Computed values

Calculations on Pt on Ta's site in amorphous Ta50C25N25 (mean over sites) with PBEsol on r²SCAN geometries (remark: not checked against measurements; a learned potential made the glass; some hops differ from the host atom's; sites were chosen for an easy hop of the host's atom) yield a dopant–vacancy pair binding energy, adjacent Ta vacancy, positive if attractive of -0.45 eV. Calculations on Ge_Ta substitutional defect in amorphous Ta50Si20N30 (averaged over sites) with RPBE on r²SCAN geometries (remark: not checked against measurements; a learned potential made the glass; some hops differ from the host atom's; sites were chosen for an easy hop of the host's atom) yield a dopant–vacancy pair binding energy, adjacent Ta vacancy, positive if attractive of 0.36 eV. With RPBE on r²SCAN geometries, we obtain for K_Ta substitutional defect in amorphous TaC (averaged over sites) (remark: not checked against measurements; a learned potential made the glass; some hops differ from the host atom's; sites were chosen for an easy hop of the host's atom) a dopant–vacancy pair binding energy, adjacent Ta vacancy, positive if attractive of 1.57 eV. With r²SCAN, we obtain for Ga on Ta's site in amorphous TaB2 (mean over sites) (remark: not checked against measurements; a learned potential made the glass; only 2 sites gave a value; sites were chosen for an easy hop of the host's atom) a dopant–vacancy pair binding energy, adjacent Ta vacancy, positive if attractive of 0.32 eV.